Computed values

Task: estimate the DFT-LDA result for HfWSiGe (Pmmm).
Answer: density of states within about 0.4 eV of the Fermi level 0.534 states/eV per atom

Task: estimate the AM05 result for W2GeSiO8 (I-4).
Answer: density of states within about 0.4 eV of the Fermi level 0.410 states/eV per atom